{"compound": "silicon dangling bond with two N neighbors and one O neighbor, near the interface between Si(001) and Si₄O₅N₂", "system": "1.9 Å into the amorphous Si4O5N2 from interface 1, Fermi level at the VBM of Si, against H2 molecules", "method": "r2SCAN meta-GGA", "remark": "one site in one model; not checked against measurements", "defect formation energy with the hydrogen-passivated site as the starting structure, charge +1 [eV]": 1.08, "defect formation energy with the hydrogen-passivated site as the starting structure, charge 0 [eV]": 1.77, "defect formation energy with the hydrogen-passivated site as the starting structure, charge -1 [eV]": 3.13}
{"compound": "•C≡Si3 defect near the interface of SiO₂ on polar-face 4H-SiC in model 4", "system": "1.0 Å into the 4H-SiC from interface 2, the C face, (000-1), of 4H-SiC against SiO2, Fermi level at the VBM of 4H-SiC, against H2 molecules", "method": "r2SCAN meta-GGA", "remark": "one site in one model; not checked against measurements", "defect formation energy with the hydrogen-passivated site as the starting structure, charge 0 [eV]": 2.04, "defect formation energy with the hydrogen-passivated site as the starting structure, charge -1 [eV]": 3.34}
{"compound": "O DB back-bonded to one Si near SiO₂/Si(111), structure model 2", "system": "0.7 Å into the amorphous SiO2 from interface 2, Fermi level at the VBM of Si, against H2 molecules", "method": "HISS", "remark": "one site in one model; not checked against measurements", "defect formation energy with the hydrogen-passivated site as the starting structure, charge 0 [eV]": 2.64, "defect formation energy with the hydrogen-passivated site as the starting structure, charge -1 [eV]": 2.97}
{"compound": "silicon dangling bond with two N neighbors and one O neighbor, near the interface between Si(001) and Si₂N₂O", "system": "3.4 Å into the amorphous Si2N2O from interface 2, Fermi level at the VBM of Si, against H2 molecules", "method": "HSE06 hybrid DFT", "remark": "one site in one model; not checked against measurements", "defect formation energy with the hydrogen-passivated site as the starting structure, charge +1 [eV]": -0.36, "defect formation energy with the hydrogen-passivated site as the starting structure, charge 0 [eV]": 1.43, "defect formation energy with the hydrogen-passivated site as the starting structure, charge -1 [eV]": 2.89}